{"compound": "Bi3RhZrIr3O14", "space_group": "C2/m", "system": "(110) surface", "method": "r²SCAN", "surface energy [J/m2]": 1.09}